crystal & space group & functional & DOS at E$_F$ [per eV per atom] \\
\hline
V$_5$MnRu$_4$ & No. 123 & r2SCAN & 0.91 \\
Rb$_3$PbPu$_3$Se$_8$ & No. 166 & r2SCAN+rVV10 & 0.59 \\
Ca$_4$Ga$_2$Sn$_5$ & No. 10 & r2SCAN & 0.27 \\
LaYCu$_4$ & No. 71 & r2SCAN & 0.54 \\
VP5O15 & P21/m & r2SCAN+rVV10 & 0.29 \\
YCoRh2Ga4 & R-3m & r2SCAN & 0.40 \\
Ag$_5$Zn$_2$Ga$_2$ & No. 2 & r2SCAN & 0.28 \\
Cr3Fe & Cmmm & r2SCAN & 0.28 \\
NaCuCoO$_4$ & No. 10 & r2SCAN+U & 0.41 \\
CrCuAu$_6$ & No. 123 & r2SCAN & 0.28 \\
Mg$_2$Ag$_3$In & No. 15 & r2SCAN & 0.23 \\
La$_2$MnRh$_3$P$_4$ & No. 115 & r2SCAN & 0.36 \\
Ca$_2$Ag$_3$InGe$_4$ & No. 115 & r2SCAN & 0.25 \\
ScZr$_3$Ni$_2$ & No. 26 & r2SCAN & 0.76 \\
TiTa$_3$Ge$_2$C$_2$ & No. 156 & r2SCAN & 0.45 \\
ordered Y$_3$BiTe$_{0.5}$Se$_{1.5}$ & No. 12 & r2SCAN+rVV10 & 0.36 \\
RuPd$_{12}$Pt$_3$ & No. 123 & r2SCAN & 1.31 \\
Zr$_4$Cu$_2$S & No. 12 & r2SCAN & 0.81 \\
Ti$_3$GaN & No. 221 & r2SCAN & 0.82 \\
Sc$_2$Ni$_2$Si & No. 71 & r2SCAN & 0.74 \\
CrZn4 & I4/m & r2SCAN & 0.27 \\
CaNi$_6$Sb$_4$ & No. 187 & r2SCAN & 0.46 \\
MoAs$_4$ & No. 15 & r2SCAN & 0.14 \\
Mn$_4$InSnC$_2$ & No. 187 & r2SCAN & 0.38 \\